{"compound": "DySBr", "space_group": "Pmmn", "method": "r2SCAN and r2SCAN+rVV10", "high-frequency dielectric constant ε∞": 4.39, "ionic contribution to the dielectric constant": 5.65, "index of refraction": 2.09, "optical birefringence": 0.254, "reflectance R (hν < Eg)": 0.125, "αel [Å³ per formula unit]": 11.0}